Calculated properties

- YHBrI (R3m, #160), nanosheet, 2-layer stack: rev-vdW-DF2 (remark: doubtful) electron affinity 3.31 eV
- MgHfPt2Sb2 (I-42d), (110) surface, 6.7 Å film: HISS electron affinity 4.28 eV
- cesium thallium oxide (CsTlO2) (R-3m, #166), (11-20) face, 7.1 Å thick: MVS electron affinity 1.92 eV
- barium nickel oxide (BaNiO2) (Cmcm, #63), (100) face, 5.6 Å thick: PBEsol electron affinity 2.04 eV
- francium thallium chloride (FrTl2Cl3) (I4/mmm, #139), (100) face, 9.4 Å thick: mBEEF electron affinity 1.90 eV
- BiAsSe3 (R3m), sheet, 1 layer: r2SCAN electron affinity 4.90 eV
- lithium thallium titanium chloride (LiTl2TiCl6), (10-10)-oriented film, roughly 12 angstroms thick, using the ordered phase's crystallographic axes, outermost chlorine atoms replaced by fluorine: HSE06 electron affinity 2.85 eV
- magnesium tin zinc oxide (MgSn4ZnO6), nanosheet: PBEsol (remark: doubtful) electron affinity 2.64 eV
- InMnF3 (Ama2), (100) surface, 8.1 Å film: PBEsol (remark: not the ground state) electron affinity 3.06 eV
- strontium metatantalate, (010)-oriented film, roughly 8 angstroms thick, using the ordered phase's crystallographic axes, outermost tantalum atoms replaced by antimony: LDA electron affinity 4.52 eV
- SrAu2SiSe4 (010) surface (I222, #23), 7.7 Å thick: HISS electron affinity 3.60 eV
- silver antimony sulfide (100) surface (Pnma, #62), 12.4 Å thick: PBEsol electron affinity 4.93 eV